When In3Y4BN8 in P3m1 (on the lattice of Ga3Y4BN8) is calculated with r²SCAN, the mean distance to the nearest neighbour is 2.026 Å and the mean distance from the In site to its first shell of neighbours is 2.118 Å. When CuO in Cmce (+0.75% shear strain between [010] and [100]) is calculated with r²SCAN+rVV10, the mean distance to the nearest neighbour is 1.962 Å, the shortest distance from O to its first shell of neighbours is 1.962 Å and the longest distance from O to its first shell of neighbours is 1.965 Å. We ran r²SCAN on WGe4C5 in R3m, no. 160 (on the lattice of WSi4C5) and found that its mean distance to the nearest neighbour is 1.906 Å and its mean distance from the Ge site to its 4 nearest neighbours is 1.900 Å. We ran PBEsol on HgCoF2 in R-3m, no. 166 (spins up-up-down-down) and found that its mean distance to the nearest neighbour is 2.249 Å. When Nb3Ta8 in C2/m, no. 12 (-3% biaxial strain in the (001) plane, other dimensions held) is calculated with r²SCAN, the mean distance to the nearest neighbour is 2.782 Å, the shortest distance from Nb to its first shell of neighbours is 2.773 Å and the longest distance from Nb to its first shell of neighbours is 2.850 Å. When Fe3V in I4/mmm, no. 139 (on the lattice of VPt3) is calculated with r²SCAN (remark: doubtful), the mean distance to the nearest neighbour is 2.730 Å and the mean distance from the Fe site to its 12 nearest neighbours is 2.752 Å. When C2H6S2 in P212121, no. 19 (+3% shear strain between [100] and [010]) is calculated with r²SCAN+D3(BJ), the mean distance to the nearest neighbour is 1.192 Å, the shortest distance from C to its first shell of neighbours is 1.088 Å and the longest distance from C to its first shell of neighbours is 1.092 Å. We ran r²SCAN on Ni4CoY2Si3 in P-4m2, no. 115 (+2% uniaxial strain along [100], other dimensions held) and found that its mean distance to the nearest neighbour is 2.460 Å, its shortest distance from Y to its first shell of neighbours is 3.038 Å and its longest distance from Y to its first shell of neighbours is 3.124 Å.